Computed values

* BaPb3F8 [Pm-3m]: PBEsol Γ-point frequency of the computational cell's topmost phonon branch 326.8 1/cm, VRH Poisson's ratio 0.349, polycrystalline P-wave velocity 3.824 km s⁻¹, vt (polycrystal) 1.840 km s⁻¹, Debye temperature from elastic constants 236.7 K
* MgHf2O5 [Cmcm]: r2SCAN Γ-point frequency of the computational cell's topmost phonon branch 745.8 1/cm
* Co2Ni3Cu [P4/mmm]: EAM (force field) Γ-point frequency of the computational cell's topmost phonon branch 313.7 1/cm
* Ag2Hf2NbPO10 [C2]: r2SCAN Γ-point frequency of the computational cell's topmost phonon branch 1026 1/cm
* InCdF2Cl [P4mm]: rVV10 Γ-point frequency of the computational cell's topmost phonon branch 402.9 1/cm
* K4IBrCl2F4 [Amm2]: HSE06 Γ-point frequency of the computational cell's topmost phonon branch 394.3 1/cm, excess enthalpy over a mechanical mixture of I4mm K2BrClF2 and I4mm K2IClF2 -2.847 meV per atom
* Ba2ZnP2 [Ibam]: HSE06 Γ-point frequency of the computational cell's topmost phonon branch 273.1 1/cm
* ordered Cd0.25Hg0.75S0.25Se0.25Te0.5 [Cm]: r2SCAN Γ-point frequency of the computational cell's topmost phonon branch 240.2 1/cm, excess enthalpy over a mechanical mixture of P-42m Cd4SSeTe2 and P-42m Hg4SSeTe2 3.061 meV per atom
* KNaZnTe2 [I-4m2]: r2SCAN Γ-point frequency of the computational cell's topmost phonon branch 246.5 1/cm
* SrPbO2 [P4mm]: r²SCAN+rVV10 Γ-point frequency of the computational cell's topmost phonon branch 428.9 1/cm
* ordered W0.5Mo0.5Se1.75S0.25 [P1]: HSE06+D3(BJ) Γ-point frequency of the computational cell's topmost phonon branch 412.8 1/cm, excess enthalpy over a mechanical mixture of Cm WMoSe4 and Cm WMoS4 0.144 meV per atom
* YPtAuAg [F222]: MACE-MPA-0 (machine-learned potential) (remark: doubtful: it relaxed to a cell whose proportions differ from the given one's by over 8%) Γ-point frequency of the computational cell's topmost phonon branch 166.1 1/cm
* HfZr2PbO8 [I-42m]: SevenNet-l3i5 (machine-learned potential) Γ-point frequency of the computational cell's topmost phonon branch 668.5 1/cm
* ordered CuTa0.5Nb0.5O3 [C2/m]: r2SCAN Γ-point frequency of the computational cell's topmost phonon branch 907.0 1/cm, excess enthalpy over a mechanical mixture of C2/m CuNbO3 and C2/m CuTaO3 3.079 meV per atom
* KC2N2Br [C2/m]: PBEsol Γ-point frequency of the computational cell's topmost phonon branch 2140 1/cm
* LiAgTa2O6 [R3]: r²SCAN+D3(BJ)-ATM Γ-point frequency of the computational cell's topmost phonon branch 924.6 1/cm, excess enthalpy over a mechanical mixture of R3c LiTaO3 and R3c AgTaO3 28.04 meV per atom
* ordered Rb2PdAs1.5P0.5 [Pm]: r2SCAN Γ-point frequency of the computational cell's topmost phonon branch 390.4 1/cm, excess enthalpy over a mechanical mixture of Cmcm Rb2PdP2 and Cmcm Rb2PdAs2 2.707 meV per atom
* HgAlSI [P3m1]: r2SCAN Γ-point frequency of the computational cell's topmost phonon branch 448.3 1/cm
* Al3InNP2As [Pm]: MACE-MPA-0 (machine-learned potential) Γ-point frequency of the computational cell's topmost phonon branch 548.8 1/cm, excess enthalpy over a mechanical mixture of Pm Al4NP2As and Pm In4NP2As 26.23 meV per atom
* VAu5 [P2/m], under biaxial strain of +0.75% in the (001) plane: SevenNet-l3i5 (machine-learned potential) Γ-point frequency of the computational cell's topmost phonon branch 168.4 1/cm, ΔE vs. the undeformed cell 0.472 meV per atom, ⟨σ∥⟩ (tension positive) 0.556 GPa
* ordered Cu2ZrSe1.5S1.5 [Cm]: HSE06 Γ-point frequency of the computational cell's topmost phonon branch 374.5 1/cm, excess enthalpy over a mechanical mixture of C2/m Cu2ZrS3 and C2/m Cu2ZrSe3 8.407 meV per atom
* GaBr [Cmcm]: PET-MAD-S 1.6+D3(BJ) (machine-learned potential) (remark: doubtful: it relaxed to a cell whose proportions differ from the given one's by over 8%) Γ-point frequency of the computational cell's topmost phonon branch 334.6 1/cm
* CuAuSn [P42/mmc]: SevenNet-0 (machine-learned potential) (remark: doubtful: it relaxed to a cell whose proportions differ from the given one's by over 8%) Γ-point frequency of the computational cell's topmost phonon branch 190.0 1/cm
* Cu2InGaS4 [I-4]: HSE06 Γ-point frequency of the computational cell's topmost phonon branch 343.3 1/cm, excess enthalpy over a mechanical mixture of I-42d CuGaS2 and I-42d CuInS2 2.585 meV per atom
* ordered Cs0.5K0.5MgSb0.75As0.25 [I4mm]: HSE06 Γ-point frequency of the computational cell's topmost phonon branch 286.4 1/cm, excess enthalpy over a mechanical mixture of P4mm CsKMg2Sb2 and P4mm CsKMg2As2 10.14 meV per atom
* CdHg2Te2Se [Cmc2_1]: r2SCAN Γ-point frequency of the computational cell's topmost phonon branch 178.9 1/cm
* Pd4Au [Fmmm]: PET-OMAD-S (machine-learned potential) Γ-point frequency of the computational cell's topmost phonon branch 217.2 1/cm
* CdGaPSe [R3m]: PET-OMAD-S (machine-learned potential) Γ-point frequency of the computational cell's topmost phonon branch 336.0 1/cm
* zinc-blende CdSe [F-43m]: PBEsol Γ-point frequency of the computational cell's topmost phonon branch 183.5 1/cm
* Al2HfN2 [C2/m]: HSE06+D3(BJ) (remark: doubtful: differences from other cells or methods may come from unequal k-meshes, smearings or other settings) Γ-point frequency of the computational cell's topmost phonon branch 653.8 1/cm
* NiAuSn4 [P4/mmm]: SevenNet-l3i5 (machine-learned potential) Γ-point frequency of the computational cell's topmost phonon branch 114.1 1/cm
* ordered Ga0.5Al0.5Se0.5S0.5 [P3m1]: rVV10 Γ-point frequency of the computational cell's topmost phonon branch 408.6 1/cm